DFT results

At the optB88-vdW level, Li2AuGa [F-43m] shows a density of states N(E) averaged over approximately E_F ± 0.2 eV of 0.298 states/eV per atom and an average v_F of 10.20 10⁵ m/s.

At the r2SCAN+D4 level, MgCd2Te3(11-20) [P3m1] (9.3 Å thick film) (remark: doubtful: it includes the strain energy of another functional's geometry) shows a γ_surf of 0.37 J m-2.

At the rev-vdW-DF2 level, a two-dimensional crystal of BN [P-6m2] (layer count 5) shows a mean nearest-neighbour distance of 1.449 angstrom, a thickness t measured between outermost atomic centres of 13.05 angstrom and an avg. interlayer spacing of 3.263 angstrom.

At the DFT-PBEsol level, NiFe(11-20) [P-6m2] (4.9 Å thick film) shows a work function φ of 4.38 eV.

According to PET-OMAD-S (machine-learned potential), the point defect v_Ge^{×} (site 6 of 9) in ordered Ge0.9Sn0.1 [R3m] (supercell size: 30 atoms, chemical potential limit: Sn-rich) has an energy of formation of 2.33 eV.

According to DFT-PBEsol, the point defect v_Ge^{×} (site 1 of 2) in ordered Hf0.5Zr0.5GeO4 [I-4] (24-atom host supercell) has a mean outward NN displacement Δr around the defect of 0.165 angstrom and a maximum host-atom displacement Δr_max of 0.181 angstrom.

According to DFT-r2SCAN, ZrSeTe [P3m1] has a density of states N(E) averaged over approximately E_F ± 0.2 eV of 0.184 states/eV per atom and an average v_F of 3.994 10⁵ m/s.

At the DFT-PBE level, Ta2SiGe [Pmmm] shows a volume of 16.4 A^3/atom.